rhombohedral LaAlO3 (space group R-3c), Hf on Al's site, charge +1, atom: Al with 6 O at 1.90 to 1.91 Å, 5.4 Å from the defect / HSE06 ΔSCF on r²SCAN geometries (remark: such values missed their lab check, which had only other elements) / Al 2p core-level binding energy shift from the defect-free crystal 0.09 eV
normal Hf-O bond at the orthorhombic HfO2(100)/amorphous SiO2 interface, 0.6 Å into the orthorhombic HfO2 from interface 1, total charge 0, reaction: Hf-O + H2 → Hf-H + H-O / r2SCAN (remark: one path at one site in one model; not checked against measurements) / relative energy of the initial state (zero: separated neutral site and H2 gas molecule) 0.11 eV / ETS − E(site⁰) − E(H2, gas) 1.78 eV / final-state energy on the reaction path, measured from the unreacted neutral site and isolated H2 0.96 eV
bare β-Ga2O3(010), ordered monolayer of the amine C4H11N (R-NH2 → RNH2*, R = butyl) / BEEF-vdW on rev-vdW-DF2 geometries (remark: this kind of calculation missed its lab check; at one density or more, includes a rearrangement of the surface) / grafting density σ with minimum energy per molecule (σ = 1.46, 2.91 or 4.37) 1.46 molecules/nm²
oxidative attack of H2O2 on the Ga–N bond of the Ga(OH)2(H2O)–NH2 cluster model of GaN in water, multistep oxidation in 1 M etchant with 3 extra explicit solvent waters / ωB97M-V/SMD//B3LYP-D4 (remark: this method missed its lab check; includes the metal's uptake of water; the metal may hold too few waters) / electronic energy ΔE of transition state 1 (2 hydrogen transfers and Ga–O bond formation) referenced to the free reactants 4.6 kJ/mol